{"compound": "AgHg2Mg2Zn", "space_group": "C2/m, no. 12", "method": "PET-MAD-S 1.6 (machine-learned potential)", "remark": "doubtful: the cell and its end members may not have kept one structure", "ΔE_mix vs. R-3m Mg2AgZn3 and R-3m Mg2AgHg3 [meV/atom]": -9.459}
{"compound": "AgHgMg2Zn2", "space_group": "C2/m, no. 12", "method": "r2SCAN meta-GGA", "remark": "doubtful: the cell and its end members may not have kept one structure", "ΔE_mix vs. R-3m Mg2AgZn3 and R-3m Mg2AgHg3 [meV/atom]": -3.591}